Computed values

crystal & space group & system & theory & result \\
\hline
ZrRuTe & Pnma & (210) surface & DFT (r2SCAN) & electron work function 3.85 eV \\
Ba3BiO5 & C2/m & - & G0W0 with spin-orbit coupling & calculated band gap 0.98 eV \\
Zr2AlGe2Sb & Cmcm & - & DFT (r2SCAN) & mass per unit volume 6.65 g cm⁻³; energy relative to the most stable decomposition products 73 meV per atom; E_coh per atom 4.81 eV/atom; total density of states (TDOS) at EF 0.46 per eV per atom \\
Ba2ZrNbO6 & P-6m2 & - & hybrid DFT (HSE06) & calculated minimum direct band gap 2.32 eV \\